Computed values

Q: What does r2SCAN+rVV10//rev-vdW-DF2 give for the bond-breaking step that turns adsorbed C2H2 into adsorbed CHC plus hydrogen adatom on Co/Si-terminated CoSi2(110) (remark: the same calculation in rev-vdW-DF2 missed its lab check)?
A: The activation energy from the adsorbed reactant is 1.92 eV and the apparent activation barrier, referenced to the gas-phase reactant is -1.11 eV.

Q: What does binary-encounter-Bethe (BEB) theory on Hartree-Fock orbitals with an ωB97M-V threshold give for gaseous Zr(NMe2)3(SMe) (name: tris(dimethylamido)(methanethiolato)zirconium) (remark: not checked against measurements)?
A: The Maxwellian electron-impact ionization rate coefficient at T_e = 2 eV is 1.3e-15 m³/s, the Maxwellian electron-impact ionization rate coefficient at T_e = 3 eV is 8.6e-15 m³/s, the Maxwellian electron-impact ionization rate coefficient at T_e = 5 eV is 4.9e-14 m³/s and the Maxwellian electron-impact ionization rate coefficient at T_e = 10 eV is 2.4e-13 m³/s.

Q: What does r2SCAN+rVV10 give for an anatase cell of 16 TiO2 units in which antimony replaces 1 of the titanium atoms and nitrogen replaces 1 of the oxygen atoms (most stable configuration found, fully relaxed, Pm symmetry, ideal anatase axes, a ≤ b) (remark: not checked against measurements)?
A: The lattice constant a is 3.781 Å, the b lattice parameter is 3.791 Å, the lattice parameter c is 9.595 Å and the V_f.u. is 34.39 Å^3.

Task: estimate the LAK on r2SCAN geometries result for an O atom (bonded to 2 Ga and 1 Zn; 3.22 Å from the defect) at an O vacancy holding two H (charge 0; as two H on metals; the missing O was bonded to 2 Ga and 1 Zn; nearest metals Ga at 1.8 Å, Zn at 2.0 Å, Zn at 3.0 Å, Zn at 3.1 Å and Ga at 3.2 Å) in amorphous Ga-Zn oxide (Ga:Zn = 1:1) (remark: such values missed their lab check; a learned potential made the glass; includes a lasting rearrangement of the glass).
Answer: ¹⁷O quadrupole coupling constant (C_Q) 4.42 MHz

Q: What does optB88-vdW//rev-vdW-DF2 give for the reaction Al(CH3)3* → Al(CH3)2* + CH3* on Mo(321) precovered with 5.4 Al per nm² (1.11 nm² cell) (remark: the same calculation in rev-vdW-DF2 missed its lab check on clean surfaces' barriers; the barrier may be too low, as DFT didn't follow the whole path; the clean surface's value is doubtful)?
A: The transition-state energy relative to that on the clean surface, both referenced to the gas phase is 0.85 eV.

Task: estimate the r2SCAN+rVV10 result for S adatom on clean m-HfO2(-111) (0.76 adsorbates per nm²).
Answer: shortest S-Hf bond length between adsorbate and surface 2.60 Å and shortest S-O bond length between adsorbate and surface 1.73 Å

Task: estimate the HSE06 on r2SCAN geometries result for Ni interstitial in a-Si4O5N2 (charge state q = 0, lowest-energy site per supercell, averaged over supercells) (remark: not checked against measurements; a learned potential made the glass).
Answer: solution energy relative to an isolated Ni atom -2.39 eV

Q: What does HSE06 on r2SCAN geometries give for a Ga atom (neighbours O at 1.83, 1.84, 1.88 and 1.89 Å; nearest metal Zn at 2.89 Å; 4.05 Å from the defect) at an O vacancy holding one H (charge 0; as H on metal; the missing O was bonded to 1 In and 2 Ga; nearest metals Ga at 1.7 Å, In at 2.2 Å, Ga at 2.8 Å, Ga at 2.8 Å and Ga at 3.3 Å) in a-InGaZnO (In:Ga:Zn = 1:3:2) (remark: a learned potential made the glass; this form is never the stable one in HSE06)?
A: The site-projected s spin magnetisation (PAW sphere) is 0.004 electrons, the p-orbital spin population in the atom's PAW sphere is 0.004 electrons and the d contribution to the atomic spin moment inside the PAW sphere is 0.001 electrons.

Q: What does a mean-field microkinetic model on r2SCAN+rVV10//rev-vdW-DF2 (worse than guessing on published processes) give for thermal ALD of MoSi2 by sequential Mo(C6H6)2, then SiH4, then H2 exposures on Mo/Si-terminated tetragonal-phase MoSi2(110) (doses: 10 Pa for 2 s then 100 Pa for 10 s then 100 Pa for 10 s, with 5 s purges) (remark: this model missed its lab check; the model has no sink for the precursor's carbon, so any that stays limits growth; no growth of MoSi2; that may be false, as this functional puts deposition too far uphill; the lack of growth may be false, as a ligand can't leave in the model)?
A: The net growth per cycle (GPC) of Mo at 100 °C is 0.00 atoms/nm² and the net growth per cycle (GPC) of Si at 100 °C is 0.00 atoms/nm².

Task: estimate the DD-PBE0 on HSE06 geometries result for Tc substituting for Si (Tc_Si) in β-trisilicon tetranitride (charge +1, spin 1, about Cs symmetry, nucleus: Si with 4 N at 1.71 to 1.75 Å, 3.13 Å from the atom with the most spin).
Answer: Voronoi atomic spin population ρ 0.008 electrons

Task: estimate the HSE06 + one-dimensional multiphonon theory result for a Ga-on-As antisite defect (Ga_As) in zinc-blende gallium(III) arsenide (No. 216) (spin magnetic moments of 1 and 0 μB in charge states -1 and -2, respectively) (remark: from an extrapolated curve; other routes probably dominate; such values missed their lab check badly, and real capture can be far faster).
Answer: hole trapping cross-section at 300 K, direct multiphonon mechanism, trap charge -2 before capture 2.5e-19 cm², hole trapping cross-section at 150 K, direct multiphonon mechanism, trap charge -2 before capture 2.5e-21 cm², hole trapping cross-section at 450 K, direct multiphonon mechanism, trap charge -2 before capture 5.1e-18 cm², C_p (300 K, direct multiphonon capture, defect charge q = -2 before capture) 3.8e-12 cm³/s and E_a of the hole-capture cross-section σ_p(T) around 300 K (initial charge state q = -2) 0.19 eV

Q: What does r2SCAN + T-matrix and Boltzmann transport give for Si substituting for N (Si_N) in wurtzite aluminium nitride (orientation-averaged, defect charge +1, spin moment 2 μ_B, concentration 1·10²⁰ cm⁻³, neglecting scattering by free electrons and holes) (remark: this method missed its lab check on dopants that give free carriers; the defect's scattering is probably a little low; leaves out scattering by the defect's spin or reorientation)?
A: The reduction in lattice thermal conductivity at 300 K is 73 % and the defect contribution to the thermal resistivity at 300 K is 8.0 m K/kW.

Task: estimate the RPBE on rescaled r2SCAN geometries result for an isolated [10-10] nanowire with a diameter of 0.44 nm, made of Pt2Al3 (No. 164) (periodic Al4Pt3 cell of 7 atoms, current parallel to the wire, at 300 K) (remark: not checked against measurements; partly reconstructed from the ideal cut).
Answer: conductance in the ballistic limit (Fermi energy shifted by -0.2 eV) 0.985 G₀, conductance in the ballistic limit (Fermi energy shifted by -0.1 eV) 0.615 G₀, conductance in the ballistic limit (Fermi energy shifted by +0.1 eV) 0.356 G₀ and conductance in the ballistic limit (Fermi energy shifted by +0.2 eV) 0.975 G₀

Q: What does ωB97M-V/C-PCM//B3LYP-D4 give for F⁻-induced Si–N bond scission in Si(NH2)2(OH)-NHSiH3 (a cluster representing silicon nitride) in water (4 additional explicit water molecules, 1 M etchant, associative mechanism) (remark: this method missed its lab check; in ωB97M-V/SMD it lies below a neighboring minimum, so is no barrier from that side)?
A: The G(TS3, Si-N breaking + H transfer) − G(separated reactants) at 25 °C is 56.1 kJ mol⁻¹.

Task: estimate the LAK on r2SCAN geometries result for a Zn atom (bonded to 4 O; to 5 O without the defect; 2.98 Å from the defect) at interstitial H (charge -1; as a hydroxyl; nearest metals Ga at 2.3 Å, Ga at 2.3 Å, Zn at 2.8 Å, Zn at 3.0 Å and In at 3.0 Å) in a-InGaZnO (In:Ga:Zn = 1:2:1) (remark: such values missed their lab check; a learned potential made the glass; metals trap two of the electrons, and in HSE06 such forms are almost never as stable as charge +1; includes a lasting rearrangement of the glass).
Answer: ⁶⁷Zn quadrupolar coupling constant C_Q 16.9 MHz

Q: What does RPBE on r2SCAN geometries give for Ca diffusion by exchange with a vacancy in Ag (elemental silver) (No. 225) (occupying the Ag lattice site, associated with a missing Ag atom) (remark: the same calculation in r2SCAN missed its lab check on differences between solutes)?
A: The activation energy of diffusion with equilibrium vacancies is 0.96 eV and the activation energy for diffusion with a frozen-in vacancy concentration is 0.33 eV.

Q: What does DFT (r2SCAN) give for Mn substituting for Ti at the coincidence interface of C54 TiSi2(001) with Si-terminated 3C-SiC(111) (substituting on the most compressed Ti site, one solute atom per 0.59 nm², matched at 3:7 surface cells, rotated by 10.7°, SiC strained by 1.6% and 1%, with a the shortest axis and c the longest) (remark: not checked against measurements; an idealized interface, with no sites tried inside the SiC)?
A: The E_seg relative to a substitutional site in bulk TiSi2 (negative if bound) is -0.03 eV.

Q: What does LAK on r2SCAN geometries give for an In atom (bonded to 5 O; to 6 O without the defect; 2.54 Å from the defect) at an O vacancy (charge 0; the missing O was bonded to 2 In and 1 Zn; nearest metals Zn at 1.7 Å, In at 2.1 Å, In at 2.5 Å, Zn at 2.7 Å and In at 3.0 Å) in In-Zn-O in the amorphous phase (In:Zn at. ratio 5:1) (remark: such values missed their lab check, which had only other elements; a learned potential made the glass; it may ionize in a larger cell)?
A: The ¹¹⁵In nuclear quadrupole coupling constant (C_Q) is -245 MHz.

Task: estimate the PBEsol on HSE06 geometries result for a complex of an O vacancy and La substituting for Zr (V_O–La_Zr) in zircon (ZrSiO4) (Q = 0, S = 1/2, point group ~Cs) (remark: this charge is never the stable one).
Answer: total spin population on the La atoms 0.08 electrons, total spin population on the O atoms 0.33 electrons, total spin population on the Si atoms 0.51 electrons and total spin population on the Zr atoms 0.08 electrons

Q: What does DFT (r2SCAN) give for an In atom (neighbours O at 2.06, 2.10, 2.15, 2.17 and 2.18 Å; nearest metal In at 2.93 Å; 2.42 Å from the defect) at an O vacancy (charge +2; the missing O was bonded to 4 In; nearest metals In at 2.4 Å, In at 2.4 Å, In at 2.4 Å, In at 2.5 Å and In at 3.1 Å) in amorphous In2O3 (remark: such values missed their lab check, which had only other elements; a learned potential made the glass; the sign means little, as η is near 1)?
A: The ¹¹⁵In nuclear quadrupole coupling constant (C_Q) is -258 MHz and the electric-field-gradient (EFG) asymmetry η is 0.94.

Task: estimate the r2SCAN ΔSCF on r2SCAN+rVV10 geometries result for a surface Zr atom (bonded to 4 O, and to O of the adsorbate; 0.8 Å below the adsorbate-free surface's top heavy atom) beside reacted EtOH (split into C2H5O (on Zr) and H (on O)) on bare monoclinic ZrO2(001) (coverage 0.93 per nm²) (remark: its lab check passed, but had no case like this; the surface is metastable, as it has a lower form; other products may be lower; less sure for a transition metal in a compound).
Answer: Zr 3d5/2 binding energy shift relative to the substrate peak -0.35 eV, Zr 3d5/2 initial-state shift vs. the substrate line -0.62 eV and final-state term of ΔE_B(Zr 3d5/2) relative to the substrate peak 0.27 eV

Q: What does r2SCAN with a full core hole give for an O atom (neighbours Ga at 1.84 Å (which has 4 O), Ga at 1.96 Å (5 O), In at 2.12 Å (5 O)) in amorphous In-Ga oxide (In:Ga = 1:5) (defect-free, quenched sample 7, 1 eV broadening, energy scale calibrated to ZnO's measured peak) (remark: such values missed their lab check; a learned potential made the glass)?
A: The onset energy of the oxygen K-edge NEXAFS spectrum at the 0.25 Mb level is 532.13 eV, the center of gravity of the O K-edge absorption from 528 to 548 eV is 538.70 eV, the O K-edge NEXAFS peak position (1st of 3) is 534.1 eV, the O K-edge absorption peak energy (2nd of 3 peaks) is 537.2 eV and the photon energy at the 3rd of 3 O K-edge absorption maxima is 539.4 eV.

Q: What does PW6B95-D3(BJ)//ωB97X-D3(BJ) give for the gas-phase addition RuOF4 + SiH2Cl2 → Ru(SiH2ClO)ClF4 (remark: not checked against measurements; spin-contaminated; a species has a lower, rearranged form)?
A: The enthalpy of reaction at 298 K is 7.3 kJ mol⁻¹.

Task: estimate the DFT-PBEsol result for GB diffusion of S in the Σ5 (310)[001] symmetric tilt GB of fcc Ir (remark: the same calculation in r2SCAN missed its lab check).
Answer: segregation energy relative to the most stable site in bulk Ir (negative = favourable) -2.04 eV